When Ni₂Cu₂Al₃ (#107) (ε_biax = +2.4% in the (001) plane) is calculated with DFT (PBEsol), the density of states within about 0.2 eV of the Fermi level is 0.339 states/eV per atom, the energy relative to the unstrained cell is 5.688 meV/atom and the mean in-plane stress, positive in tension is 3.519 GPa. When MgGeIn₂Sb₂O₈ (#8) is calculated with mBJ, the calculated band gap is 2.55 eV.